compound & system & functional & remark & transition-state energy relative to that on the clean surface, both referenced to the gas phase [eV] \\
\hline
the reaction HCOOH* → COOH* + H* on Ru(0001) precovered with 1.9 (Cp) per nm² & 1.59 nm² cell & RPBE//rev-vdW-DF2 & the clean surface's cell may differ in width & 0.25 \\
the reaction HCOOH* → HCO* + OH* on Ir(111) precovered with 1.9 (EtCp) per nm² & 1.61 nm² cell & optB88-vdW//rev-vdW-DF2 & the same calculation in rev-vdW-DF2 missed its lab check on clean surfaces' barriers; it binds differently on the clean surface; the clean surface's cell may differ in width & 0.01 \\
dissociation of adsorbed (CH3)2NNH2 into adsorbed N(CH3)2 and NH2 on Rh(111) with 1.9 ethylcyclopentadienyl (EtCp) per nm² already adsorbed & 1.57 nm² of surface per periodic cell & optB88-vdW//rev-vdW-DF2 & the same calculation in rev-vdW-DF2 missed its lab check on clean surfaces' barriers; the clean surface's cell may differ in width & 0.40 \\
splitting of surface-bound SiH$_{2}$Cl$_{2}$ into adsorbed SiH$_{2}$Cl and one chlorine adatom on the silicon-terminated (111) face of CoSi$_{2}$ precovered with 5.4 cobalt atoms per square nanometer & lateral cell area: 1.12 nm² & RPBE//rev-vdW-DF2 & the barrier may be far too high, as the path may not begin at the reactant's lowest pose; the program warned about an electronic state; the clean surface was searched harder than the layer; it binds differently on the clean surface & -0.82 \\
reaction Mo(PhMe)2* → Mo(cyclo[C(CH2)CHCHCHCHCH])(PhMe)* + H* on Mo(110) precovered with 9.1 CO per nm² & lateral cell area: 1.75 nm² & RPBE//rev-vdW-DF2 & - & 1.18 \\
reaction Co(iPr-amd)2* → Co(CH3CH(CH2)NC(CH3)NCH(CH3)CH3)(iPr-amd)* + H* on Co/Si-terminated CoSi(100) precovered with 10.2 H per nm² & 1.56 nm² cell, iPr-amd: N,N'-diisopropylacetamidinate & optB88-vdW//rev-vdW-DF2 & the same calculation in rev-vdW-DF2 missed its lab check on clean surfaces' barriers; the clean surface was searched harder than the layer & 2.35 \\